Simulation summary

[r2SCAN] B2 LuZn: total magnetic moment per atom = 0.00 μB/atom
[r2SCAN+rVV10] Ba2CdZnS4 [No. 8]: total magnetic moment per atom = 0.00 μB/atom
[PBEsol] AgAl4 [No. 164]: total magnetic moment per atom = 0.00 μB/atom
[r2SCAN] PdCu2H2 [No. 164]: total magnetic moment per atom = 0.00 μB/atom